TaNb2Mo2Si10 (Fmmm), neutral Nb-on-Mo antisite, 45-atom cell by r²SCAN-L → average DOS within approximately ±0.4 eV of the Fermi level 0.279 states/eV per atom
VPtSe3Te (Pm) by HSE06+D3(BJ) → average DOS within approximately ±0.2 eV of the Fermi level 0.055 states/eV per atom, spin polarization ratio near the Fermi energy 20.95 %, largest atomic spin magnetic moment 1.366 Bohr magnetons
fluorite-type CoSi2 (Fm-3m), Ge_Co, 1 in every 8 substituted by r²SCAN+rVV10 → average DOS within approximately ±0.4 eV of the Fermi level 0.202 states/eV per atom
Cs2NaAsBr6 (Fm-3m), Na_i[0], 30-atom supercell, elemental reference states by GGA-PBEsol → formation enthalpy -0.13 eV
K2TlSbCl6 (R3), Va_Cl[0] (site 1 of 2), 30-atom supercell, elemental reference states by r²SCAN → formation enthalpy 2.86 eV
fluorite-type PtSn2, Sb_Sn, 1 in every 16 substituted by r²SCAN → unit-cell parameter a 6.491 angstrom, mean distance between the dopant and its 4 nearest neighbours 2.832 angstrom, relative change in volume per atom 0.309 %
ordered Sn0.8Ge0.2SSe (Cm), 2D sheet, thickness of 2 layers by HSE06+D3 → energy of cleavage 0.23 J/m²
Sr2CaSbBr3 (P4/mmm), Va_Ca[0], 28 atoms/cell by r²SCAN → average outward breathing displacement of the defect's nearest neighbours 0.201 angstrom, maximum host-atom displacement 0.286 angstrom
SnAt2 (P63mc), sheet, 1 layer by HSE (remark: doubtful: it includes the strain energy of another functional's geometry) → E_form -0.78 eV/atom
LaFeSi3 (I4mm), Va_La[0], 25 atoms/cell by HISS (remark: doubtful: the average over energy may be far from the value at the Fermi level itself, and can even change the other way) → average DOS within approximately ±0.4 eV of the Fermi level 0.339 states/eV per atom
ordered PbSe0.5Te0.5 (Pmn21), (110) facet, t_film = 12.6 Å by GGA-PBEsol → E_surf 0.38 J/m²
HfSnSe4 (P21/m) by HSEsol → calculated bandgap 1.22 eV
LaScGa2 (Fm-3m), Sc_La[0], 32 atoms/cell by HSE → average DOS within approximately ±0.4 eV of the Fermi level 0.441 states/eV per atom
ZrNbCN (P3m1), N_i[0], 36 atoms/cell by r²SCAN → average DOS within approximately ±0.4 eV of the Fermi level 0.232 states/eV per atom
YInSn (P3m1), (11-20) facet, t_film = 6.9 Å by r²SCAN → average DOS within approximately ±0.2 eV of the Fermi level 0.658 states/eV per atom
Cd2GeSe4 (Fmm2) by HSEsol → calculated bandgap 2.19 eV